Calculated properties

SiCl2SiCl3* on Si-terminated tetragonal WSi2(112) with N* preadsorbed at 4.8 nm⁻², 1.24 nm² surface supercell; optB88-vdW//rev-vdW-DF2 (remark: the same calculation in rev-vdW-DF2 missed its lab check on clean surfaces; the surface itself rearranges; the layer rearranges into a lower form than its reference; an adsorbed state may be short-lived); change in adsorption energy relative to the clean surface (positive = weaker binding) 0.13 eV